Calculated properties

Formula; Symmetry; Case; Theory; Result
Mg₂HfO₄; Fd-3m; under 12 GPa pressure; r2SCAN; "lattice constant a 8.400 Å; crystallographic density D_x 6.525 g/cm^3; mean nearest-neighbour distance 1.962 Å; shortest O–X distance (X in the first shell) 1.932 Å; largest O–ligand distance in the first coordination shell 2.037 Å; volume change -6.247 %"
CoSi; Pnma; +1% uniaxial strain along [010]; LDA; cell volume per atom 11.1 A^3/atom